Calculated properties

Compound & Space group & Case & Method & Electron affinity [eV] \\
\hline
Rb$_{2}$PuCl$_{6}$(10$\bar{1}$0) slab & P$\bar{3}$m1, no. 164 & 6.3 Å slab & HSE06 & 4.2 \\